First-principles data

| Crystal | Space group | Case | Functional | Remark | Result |
|---|---|---|---|---|---|
| C14 YOs2 (20-23) | - | - | r²SCAN+rVV10 | - | surface energy per unit area 2.67 J/m² |
| Ca2Ga2GeO7 | P21 | - | r²SCAN | - | bulk modulus B 94 GPa |
| triclinic CuMg2IrO6 | P1 | - | r²SCAN | - | formation enthalpy -1.61 eV per atom |
| orthorhombic CaCdGa | Pnma | - | r²SCAN+rVV10 | - | atomic volume 23.0 Å3/atom |
| Ca3UO6 | R-3 | (11-20) surface, another cut | r²SCAN | - | surface energy per unit area 1.10 J/m² |
| monoclinic Ca2NiGe2 | C2/m | - | r²SCAN | - | shear modulus 39 GPa; modulus of elasticity 96 GPa |
| tetragonal LuAg2 | I4/mmm | - | r²SCAN | - | bulk modulus B 92 GPa |
| cubic Sr2AuBi | Fm-3m | - | r²SCAN+rVV10 | - | formation enthalpy -0.97 eV per atom |
| triclinic Al7Ti8SbN16 (132) | P-1 | - | r²SCAN | - | surface energy per unit area 1.14 J/m² |
| orthorhombic ordered GeTe0.8S0.2 | Imm2 | - | HSE06 | - | calculated direct band gap 0.68 eV |
| SmRh3Si2 | P6/mmm | - | r²SCAN | - | bulk modulus B 188 GPa |
| monoclinic ordered Sr0.5Ca0.5Al2O4 | P2_1 | - | r²SCAN | - | shear modulus 50 GPa; modulus of elasticity 124 GPa |
| monoclinic C6H4B2N2SeCl6 | C2/c | Sb_Se defect | r²SCAN+rVV10, against HSE06's band edges | - | E_C − E_D 1.60 eV; acceptor energy level E_A measured from the top of the valence band 2.22 eV; min(E_T − E_V, E_C − E_T) for the deepest defect level 1.00 eV |
| tetragonal TiRh4CdIn2 | I4/mmm | - | r²SCAN | - | formation enthalpy -0.54 eV per atom |
| hexagonal In2Bi (10-10) | P6_3/mmc | - | RPBE | perhaps lowered by a distortion | surface energy per unit area 0.19 J/m² |
| HfMoAl6 | P4/mmm | - | r²SCAN | - | bulk modulus B 131 GPa |